Simulation summary

Task: estimate the DFT-PBEsol result for GaIn3N2Sb2 in Pm (-1.2% uniaxial strain along [001]).
Answer: energy relative to the unstrained cell 0.887 meV/atom and uniaxial stress, positive in tension -1.082 GPa

Q: What does rVV10 give for C$_{10}$H$_{6}$Ga$_{2}$F$_{4}$N$_{4}$ in C2/m ([001] axis strained by +3%, remaining dimensions unchanged)?
A: The energy relative to the unstrained cell is 0.719 meV/atom and the uniaxial stress, positive in tension is 0.634 GPa.

Task: estimate the DFT (r2SCAN) result for MgZnHg$_{2}$Te$_{4}$ in I$\bar{4}$2m ((001) biaxial strain, ε = +1%).
Answer: energy relative to the unstrained cell 0.868 meV/atom and mean in-plane stress, positive in tension 0.429 GPa

Task: estimate the r²SCAN+D4 result for GaIn$_{3}$AlN$_{5}$ in R3m (-2.25% strain applied along the [11$\bar{2}$0] axis).
Answer: energy relative to the unstrained cell 4.260 meV/atom and uniaxial stress, positive in tension -4.534 GPa

Task: estimate the DFT (r2SCAN) result for Nb$_{3}$WSi$_{2}$C$_{6}$ in P3m1 (shear strain of +1.5% between the [11$\bar{2}$0] and [0001] directions).
Answer: energy relative to the unstrained cell 0.434 meV/atom and shear stress 0.740 GPa

Task: estimate the bond-order (force field) result for wurtzite CdTe in P6$_{3}$mc (+1.6% equibiaxial strain in (10$\bar{1}$0), other strain components zero).
Answer: energy relative to the unstrained cell 4.441 meV/atom and mean in-plane stress, positive in tension 1.264 GPa

Task: estimate the PET-MAD-S 1.6 (machine-learned potential) result for Ba$_{2}$CdS$_{3}$ in Pnma (shear strain of +5.4% between the [100] and [001] directions).
Answer: energy relative to the unstrained cell 6.440 meV/atom and shear stress 1.334 GPa

Task: estimate the PET-OMat-S (machine-learned potential) result for InGa$_{3}$Al$_{2}$N$_{6}$ in R3 ((11$\bar{2}$0) biaxial strain, ε = -1%).
Answer: energy relative to the unstrained cell 2.546 meV/atom and mean in-plane stress, positive in tension -3.459 GPa

Task: estimate the DFT (r2SCAN) result for anatase TiO$_{2}$ ((001) biaxial strain, ε = +2%).
Answer: energy relative to the unstrained cell 8.609 meV/atom and mean in-plane stress, positive in tension 6.083 GPa

Task: estimate the DFT-PBEsol result for In$_{4}$AlP$_{2}$Sb$_{3}$ in C2 (shear strain of +3.6% between the [001] and [010] directions).
Answer: energy relative to the unstrained cell 4.105 meV/atom and shear stress 1.254 GPa

Task: estimate the DFT (r2SCAN) result for Ba$_{2}$TlSbO$_{6}$ in Fm$\bar{3}$m (-4.5% equibiaxial strain in (001), other strain components zero).
Answer: energy relative to the unstrained cell 73.70 meV/atom and mean in-plane stress, positive in tension -19.72 GPa

Q: What does SOGGA give for rock-salt YN ((110) biaxial strain, ε = -0.8%)?
A: The energy relative to the unstrained cell is 2.284 meV/atom and the mean in-plane stress, positive in tension is -3.139 GPa.